DFT results

At the r2SCAN+D3(BJ)-ATM level, In4SiGe3O14 (R-3m) (remark: doubtful: the cell and its end members may not have kept one structure) shows an energy relative to the composition-weighted average of In2Si2O7 and In2Ge2O7 in their Fd-3m forms of -0.724 meV per atom.